Computed values

| Formula | System | Method | Remark | ¹⁷O quadrupole coupling C_Q (eQV_zz/h) [MHz] |
|---|---|---|---|---|
| a-InGaZnO4 | O atom (bonded to 1 Ga and 2 Zn; 1.71 Å from the defect) at interstitial H (charge -1; as a hydroxyl; nearest metals Ga at 2.4 Å, Ga at 2.4 Å, Zn at 2.6 Å, Zn at 3.1 Å and Zn at 3.1 Å) | HSE06 on r2SCAN geometries | such values missed their lab check; a learned potential made the glass; metals trap two of the electrons, and in HSE06 such forms are almost never as stable as charge +1; includes a lasting rearrangement of the glass | 3.33 |